Calculated properties

compound  system  method  remark  result
RuO₃* dissociation to RuO₂* + O* at the (10-11) surface of ruthenium  -  harmonic transition-state theory on optB88-vdW//rev-vdW-DF2  the same calculation in rev-vdW-DF2 missed its lab check on barriers  log10 of the forward rate constant in s⁻¹ at 200 °C 12.2; log10 of the forward rate constant in s⁻¹ at 300 °C 12.4; log10 of the forward rate constant in s⁻¹ at 400 °C 12.5; log10(k_rev/s⁻¹) at 300 °C, per site at unit coverages 1.1; log10 of the reaction probability per gas-surface collision at 300 °C 0.0
reaction AlH(acac)* → Al(acac)* + H* on Mo(110)  acac: acetylacetonate  harmonic transition-state theory on r²SCAN+rVV10//rev-vdW-DF2  the same calculation in rev-vdW-DF2 missed its lab check on barriers; no saddle, as the path falls straight to the products  log10 of the forward rate constant in s⁻¹ at 200 °C 11.9; log10 of the forward rate constant in s⁻¹ at 300 °C 12.0; log10 of the forward rate constant in s⁻¹ at 400 °C 12.2; log10(k_rev/s⁻¹) at 300 °C, per site at unit coverages 9.4